First-principles data

With optB88-vdW on rev-vdW-DF2 geometries, we obtain for an ordered monolayer of the alkyne C8H6 (Si-H* + R-C≡CH → Si-CH=CHR*, R = phenyl) on H–Si(111) (one H on each surface Si) (3.91 molecules per nm², 2 per cell) (remark: not checked against measurements) an energy of reaction per attached molecule starting from the unfunctionalised substrate and the gas (negative if downhill) of -2.58 eV.

Calculations on HCOO adsorbed on Mo(110) already carrying 5.3 Cl adatoms per square nanometre (1.12 nm² cell) with r²SCAN+rVV10//rev-vdW-DF2 (remark: the same calculation in rev-vdW-DF2 missed its lab check on clean surfaces; the layer rearranges into a higher form than its reference, and a lower one may exist) yield a formation energy E_f with respect to gaseous H2O, CH4 and H2 of 0.33 eV and a ΔE_ads relative to the clean surface (positive = weaker adsorption) of 0.43 eV.